{"compound": "WGeSi", "space_group": "I4mm, tetragonal", "system": "Si-site Sb, 1/9 substitution", "method": "PBE", "density of states within about 0.4 eV of the Fermi level [states/eV per atom]": 0.228}
{"compound": "Ni₃CoSi₈", "space_group": "Cmmm, orthorhombic", "system": "Ni-site Mn (site 1 of 2), 1/6 substitution", "method": "PBEsol", "density of states within about 0.4 eV of the Fermi level [states/eV per atom]": 0.254}